DFT results

* Sr2Rh2Ir3B4 (space group F222, no. 22): anisotropic Eliashberg theory in PBEsol superconducting temperature by anisotropic Eliashberg theory 8.4 K
* Pt5TlSb (space group P4/mmm, no. 123): anisotropic Eliashberg theory in PBEsol superconducting temperature by anisotropic Eliashberg theory 0.0 K